transition-state theory on rev-vdW-DF2//r²SCAN+rVV10 gives MoCl5 adsorbed on a full inhibitor layer of butanal (bound by butanal → C4H7O* + ½ H2; 3.8 per nm²) on Ru(0001) (clean surface) (cell footprint 1.57 nm², gas pressure set to 10 Pa) (remark: not checked against measurements; it binds more strongly between the inhibitors; the adsorbed precursor is ionized, so this holds only at about one per cell; with estimated vibrations) a log₁₀ of the equilibrium fractional surface coverage of the undissociated molecule at 400 °C, reactions excluded of -5.3.
transition-state theory on HSE06-D3(BJ)//r²SCAN+rVV10 predicts that HfCl4 adsorbed on (101) surface of α-cristobalite SiO2 with 4.9 Si–H bonds per nm² (cell footprint 1.63 nm², gas pressure set to 10 Pa) (remark: not checked against measurements) has a log₁₀ of the equilibrium fractional surface coverage of the undissociated molecule at 250 °C, reactions excluded of -7.8.
transition-state theory on rev-vdW-DF2//r²SCAN+rVV10 gives SnCl4 adsorbed on amorphous Si3N4 with 4.3 NH2 and 4.3 NH per 100 Å² of surface (cell footprint 1.16 nm², gas pressure set to 10 Pa) (remark: not checked against measurements; one patch of a glass that a learned potential made; the slab has a lower form) a log₁₀ of the equilibrium fractional surface coverage of the undissociated molecule at 250 °C, reactions excluded of -1.6.
transition-state theory on optB88-vdW//r²SCAN+rVV10 predicts that 1,2,4-triazole adsorbed on W(110) (clean surface) (cell footprint 1.13 nm², gas pressure set to 10 Pa) (remark: not checked against measurements) has a log₁₀ of the equilibrium fractional surface coverage of the undissociated molecule at 250 °C, reactions excluded of 0.0.
transition-state theory on rev-vdW-DF2//r²SCAN+rVV10 gives trichloro(cyclopentadienyl)hafnium adsorbed on amorphous HfO2 with 6.7 OH per 100 Å² of surface (cell footprint 1.19 nm², gas pressure set to 10 Pa) (remark: not checked against measurements; one patch of a glass that a learned potential made) a log₁₀ of the equilibrium fractional surface coverage of the undissociated molecule at 250 °C, reactions excluded of 0.0.
transition-state theory on HSE06-D3(BJ)//r²SCAN+rVV10 predicts that isopropoxodimethylaluminium adsorbed on a full inhibitor layer of acetic acid (bound by AcOH + OH* → C2H3O2* + H2O; 5.4 per nm²) on amorphous Al2O3 with 7.2 OH per 100 Å² of surface (cell footprint 1.11 nm², gas pressure set to 10 Pa) (remark: not checked against measurements; one patch of a glass that a learned potential made; the reference layer relaxed to a lower form; the slab has a lower form; with estimated vibrations) has a log₁₀ of the equilibrium fractional surface coverage of the undissociated molecule at 250 °C, reactions excluded of -5.3.
transition-state theory on r²SCAN+rVV10 gives tetrakis(dimethylamido)zirconium adsorbed on a full inhibitor layer of butanethiol (bound by BuSH → C4H9S* + ½ H2; 5.6 per nm²) on bare TiN(100) (1.78 nm² cell, gas at 10 Pa) (remark: not checked against measurements; the reference layer relaxed to a lower form; with estimated vibrations) a log₁₀ of the equilibrium fractional surface coverage of the undissociated molecule at 250 °C, reactions excluded of -10.5.